Computed values

1. scandium iodide, Y on the Sc site in a sheet, 1 in every 8 substituted: HSE06 VBM depth below vacuum 7.0 eV
2. monoclinic Ca2HgBr6 (space group C2/m), nanosheet, 2L: r²SCAN+D3(BJ)-ATM VBM depth below vacuum 7.5 eV
3. Ag2SnSTe2 (space group Cmc21), (100) surface, 13.2 Å film: PBEsol VBM depth below vacuum 4.8 eV
4. orthorhombic Cs2PbBrI3(010) surface (space group Immm), thickness t = 9.3 Å: r2SCAN VBM depth below vacuum 5.6 eV
5. rhombohedral Pb3CdS2Se2(11-20) surface (space group R-3m), thickness t = 10.4 Å: r²SCAN+SOC VBM depth below vacuum 4.9 eV
6. hexagonal Ge5Si(10-11) surface (space group P-62m), film thickness: 8.8 Å, termination: H: HSEsol VBM depth below vacuum 5.0 eV
7. hexagonal Sr2Au2PAs(11-20) surface (space group P-6m2), thickness t = 4.4 Å: HSE06 VBM depth below vacuum 3.9 eV
8. rhombohedral Cd2Hg2STe3(11-20) surface (space group R3m), thickness t = 4.5 Å: HSEsol VBM depth below vacuum 5.8 eV
9. Rb2TiBr4I2 (space group C2/m), (010) surface, 15.0 Å film: MS0 VBM depth below vacuum 6.4 eV
10. CdGeN2 (space group I-42d), (110) surface, 6.9 Å film: r2SCAN VBM depth below vacuum 5.7 eV
11. Fe2P2O7, (010) film, about 12 Å thick: PBEsol VBM depth below vacuum 4.8 eV
12. rhombohedral La2GeI2 (space group R-3m), nanosheet, 3L: rev-vdW-DF2 VBM depth below vacuum 5.0 eV
13. monoclinic CaMgF4(110) surface (space group C2/c), thickness t = 9.6 Å: GAM VBM depth below vacuum 7.2 eV
14. orthorhombic strontium metasilicate(010) surface (space group Pna21), thickness t = 16.9 Å: HSE06 VBM depth below vacuum 6.5 eV
15. MgPb2SnSe4 (space group C2/m), (010) surface, 8.3 Å film: PBEsol VBM depth below vacuum 4.6 eV
16. trigonal MgPb2S2Se(11-20) surface (space group P3m1), thickness t = 4.1 Å: PBEsol VBM depth below vacuum 5.3 eV
17. monoclinic strontium carbonate(010) surface (space group P21/m), thickness t = 7.6 Å: LDA VBM depth below vacuum 6.0 eV
18. orthorhombic BaSn2O3(001) surface (space group Imma), thickness t = 5.1 Å: LAK VBM depth below vacuum 4.4 eV
19. Al5As2Sb3 (space group Cm), (010) surface, 4.2 Å film: HSE12s VBM depth below vacuum 5.8 eV
20. orthorhombic BeCd2SeTe2(100) surface (space group Imm2), thickness t = 8.4 Å: SCAN VBM depth below vacuum 5.4 eV
21. rhombohedral zinc telluride (space group R-3m), nanosheet, 2L: rVV10 VBM depth below vacuum 5.2 eV; vs measured: ZnTe (F-43m): ionisation energy = 5.79 eV
22. Sc4GeO8 (space group C2/m), (100) surface, 10.1 Å film: HSEsol VBM depth below vacuum 9.4 eV
23. GeAsSe (space group C2/m), sheet, 2 layers: r²SCAN+D3(BJ)-ATM VBM depth below vacuum 4.9 eV
24. tetragonal silver thioarsenate(100) surface (space group I-42m), thickness t = 11.3 Å: r2SCAN VBM depth below vacuum 6.1 eV